formula	space group	theory	result
VIr2Zn2	Cmmm	r²SCAN	electronic DOS at the Fermi energy 0.51 per eV per atom
Mn3Ni2Si	Fd-3m	r²SCAN	electric field gradient V_zz at Mn -4.33 ×10²¹ V/m²; EFG asymmetry parameter η at the Mn site 0.40; absolute value of the nuclear quadrupole coupling constant of manganese 34.6 MHz; maximum manganese nuclear quadrupole resonance (NQR) frequency 10.1 MHz; electric field gradient V_zz at Ni -2.83 ×10²¹ V/m²; EFG asymmetry parameter η at the Ni site 0.01
CaAgZnAl	F-43m	r²SCAN	CIE L* 89; CIE 1976 a* coordinate 1; CIELAB yellow-blue coordinate b* 9; CIELAB chroma 9
La3Mg3PtAu2	P-62m	r²SCAN	electronic DOS at the Fermi energy 0.82 per eV per atom